Formula & Symmetry & Functional & Calculated band gap with SOC [eV] \\
\hline
Sn$_{2}$Cu$_{2}$Mg$_{2}$Sr & R-3m & DFT-r2SCAN & 0.00 \\